Calculated properties

When the band of the O-H stretch of weakly hydrogen-bonded OH bonded to Si (the higher in wavenumber of 2 such; 2 modes per cell) at the reacting site before the step O-H* + SiMe3(NEt2) → O-SiMe2(NEt2)* + CH4 on α-cristobalite SiO2(101) with 4.9 single silanols per nm² (1.6 nm² cell) is calculated with rev-vdW-DF2 (remark: not checked against measurements), the per-cell infrared absorption intensity for light polarized normal to the surface is 5.5 km/mol.